As substituting for Si at the Σ7 (321)[-111] symmetric tilt grain boundary in diamond-cubic Si, charge +1, one solute atom per 1.66 nm² | r2SCAN (remark: not checked against measurements; no finite-size charge correction) | minimum segregation energy over all sites, relative to a substitutional site in bulk Si (negative if bound) -0.31 eV